crystal & space group & system & observed & theory & remark & magnetization M [Bohr magnetons per atom] \\
\hline
Cr$_{4}$AgZnTe$_{2}$Se$_{6}$ & R3m, no. 160 & - & - & HISS & - & 0.79 \\
Mo$_{3}$MnGa$_{2}$C$_{2}$(11-20) surface & P3m1, no. 156 & 7.5 Å film & - & HSE06 & - & 0.44 \\
LiLa2ReO6 & P21/c & (010) surface, 11.3 Å film & - & HSE06 & - & 0.20 \\
FrRbMnF$_{6}$(110) surface & F-43m, no. 216 & 9.4 Å film & - & r2SCAN+rVV10 & - & 0.33 \\
CrCu$_{8}$(001) surface & I4/mmm, no. 139 & 5.4 Å film & - & HSE06 & - & 0.52 \\
Mn2FeGe & - & (110) film, about 8 Å thick & - & HSE06 & - & 2.48 \\
Cr$_{5}$Al & P4/mmm, no. 123 & - & - & r2SCAN & doubtful & 0.49 \\
BaCo$_{2}$F$_{6}$(11-20) surface & P-31m, no. 162 & 10.6 Å film & - & HSE06 & - & 0.67 \\
Zr4CoAg & P4/mmm & - & - & HSE06 & - & 0.21 \\
CuMoO$_{4}$-III & - & - & - & PBEsol & not the ground state; doubtful: two programs disagree under PBEsol & 0.15 \\
VSiSb(100) surface & P4/nmm, no. 129 & 8.8 Å film & - & MVS & doubtful & 0.19 \\
K$_{2}$NaCrH$_{6}$(110) surface & Fm-3m, no. 225 & 5.7 Å film & - & r2SCAN & - & 0.30 \\
CsRbRuCl$_{4}$Br$_{2}$ & I-4m2, no. 119 & - & - & AM05 & - & 0.22 \\
La$_{2}$ZnVO$_{6}$ & R-3, no. 148 & - & - & HSE06 & - & 0.10 \\
U2Ni2Sn & P4/mbm & - & - & HISS & - & 0.84 \\
Cs$_{2}$NaTiCl$_{6}$ & - & slab model of the (110) surface, about 11 Å thick, with Br for the outermost Cl & - & HSE06 & - & 0.10 \\
MnZrS$_{3}$(100) surface & P2$_{1}$/m, no. 11 & 13.9 Å film & - & LDA & - & 0.89 \\
RbGdTe$_{4}$ & P4/nbm, no. 125 & - & - & PBEsol+SOC & - & 1.15 \\
CoPdSi(100) surface & P4/nmm, no. 129 & 14.0 Å film & - & r2SCAN & - & 0.14 \\
V$_{6}$WO$_{12}$(10-11) surface & R-3, no. 148 & 11.2 Å film & - & r2SCAN & - & 0.63 \\
Cs2Rh2NiS4 & - & (110) film, about 8 Å thick (on the ordered crystal's own axes), with Se for the outermost S & - & HSE06 & - & 0.07 \\
IrCo$_{2}$ & C2/m, no. 12 & - & - & GAM & - & 1.47 \\
CePdSb & P6$_{3}$/mmc, no. 194 & - & CePdSb (hexagonal): saturation moment per atom = 0.4 μB (4.2 K, magnetization isotherm) & r2SCAN+SOC & - & 0.33 \\
Mg$_{2}$CoBr$_{6}$ & P-31m, no. 162 & 2D sheet, 2 layers & - & BEEF-vdW & - & 0.33 \\
CoNi2B & Cmcm & (110) surface, 5.2 Å film & - & HSE06 & doubtful: the cells may be in different spin or electronic states, so their differences needn't come from the stated change & 0.71 \\
NaRhF6 & Fm-3m & (001) surface, 12.5 Å film & - & HSE06 & - & 0.25 \\
MnSn$_{4}$Te$_{5}$(110) surface & I4, no. 79 & 13.8 Å film & - & PBEsol & not the ground state & 0.50 \\
La$_{3}$Co$_{3}$Bi & P6$_{3}$/m, no. 176 & - & - & HISS & doubtful & 0.45 \\
Ir$_{4}$Co$_{5}$(100) surface & I4/mmm, no. 139 & 7.7 Å film & - & r2SCAN+rVV10 & - & 1.30 \\
GdPtSi & - & slab model of the (110) surface, about 7 Å thick, with Pd for the outermost Pt & - & PBEsol & - & 2.36 \\
YCuMnTe3 & Cmcm & - & - & rVV10 & - & 0.80 \\
FeCoPdNi(110) surface & P4mm, no. 99 & 3.6 Å film & - & r2SCAN & - & 1.60 \\